First-principles data

1. bare W(110) slab, (3-aminopropyl)triethoxysilane adsorbed, 1.13 nm² cell: RPBE//r2SCAN+rVV10 (remark: not checked against measurements) molecular E_ads, negative for exothermic adsorption 0.09 eV
2. amorphous SiO2 with 4.1 OH per nm², (cyclopentadienyl)tris(dimethylamido)hafnium adsorbed on a full inhibitor layer of bis(dimethylamino)dimethylsilane (bound by SiMe2(NMe2)2 + H* → SiC4H12N* + C2H7N; 2.1 per nm²), 1.45 nm² cell: r2SCAN+rVV10 (remark: not checked against measurements; one patch of a glass that a learned potential made; the slab has a lower form) molecular E_ads, negative for exothermic adsorption -0.79 eV